First-principles data

NbTa2TiO8 in Immm / DFT (PBEsol) (remark: doubtful: the cell isn't fully relaxed) / DOS within ~0.4 eV of EF 0.524 states/eV per atom
VSTe in P3m1 / DFT-LDA / DOS within ~0.4 eV of EF 0.857 states/eV per atom / spin polarization near EF 37.46 % / highest spin magnetic moment among all atomic sites 1.157 Bohr magnetons
NbZr2HfO8 in P-4m2 / DFT-LDA (remark: doubtful: the average over energy may be far from the value at the Fermi level itself, and can even change the other way) / DOS within ~0.4 eV of EF 0.257 states/eV per atom
Nb2TiHf3N6 in C2/m, uniaxial strain ∥ [001]: +3%, transverse dimensions constant / TPSS / DOS within ~0.4 eV of EF 0.365 states/eV per atom
copper iron diselenide (CuFeSe2) in P-42m, -1.5% equibiaxial strain in (001) / DFT (PBEsol) / DOS within ~0.4 eV of EF 0.400 states/eV per atom / highest spin magnetic moment among all atomic sites 2.736 Bohr magnetons / strain energy 2.108 meV atom⁻¹ / mean biaxial stress (tension positive) -1.147 GPa
Pb3Si5Ge8 in Pmm2 / LDA+SOC / DOS within ~0.4 eV of EF 0.155 states/eV per atom
Cd4IrSr in Pmma, +1.5% equibiaxial strain in (001) / optB88-vdW / DOS within ~0.4 eV of EF 0.442 states/eV per atom
Ni2Al5 in P63/mmc / PW91 / DOS within ~0.4 eV of EF 0.356 states/eV per atom
NbTaN2 in P-6, constrained to the TaVN2 lattice / DFT (PBE) / DOS within ~0.4 eV of EF 0.118 states/eV per atom
Co6NbGe6 in P6/mmm / DFT (r2SCAN) / DOS within ~0.4 eV of EF 0.591 states/eV per atom
La3Ir8Ag in R3m, -0.75% biaxial strain in the (0001) plane / DFT (PBEsol) / DOS within ~0.4 eV of EF 0.750 states/eV per atom / strain energy 2.479 meV atom⁻¹ / mean biaxial stress (tension positive) -2.828 GPa
Ta2Nb2S5Te3 in Cm / PBE+D3(BJ) (remark: doubtful) / DOS within ~0.4 eV of EF 0.726 states/eV per atom